crystal & symmetry & method & result \\
\hline
ReScMgN₄ & #74 & r2SCAN meta-GGA & theoretical density 6.31 g/cc; cohesive energy per atom 5.56 eV/atom \\
WBa₂O₂N₂ & #62 & r2SCAN meta-GGA & theoretical density 6.51 g/cc; cohesive energy per atom 5.87 eV/atom \\
Pd6B & Pmn21 & r2SCAN meta-GGA & theoretical density 11.03 g/cc; E_hull (compound itself excluded from the hull) 42 meV/atom; cohesive energy per atom 4.56 eV/atom; electronic density of states at the Fermi level N(EF) 0.54 per eV per atom \\
HfSc₂MgTe₆ & #141 & r2SCAN+rVV10 & theoretical density 5.53 g/cc; E_hull (compound itself excluded from the hull) 44 meV/atom; cohesive energy per atom 4.37 eV/atom \\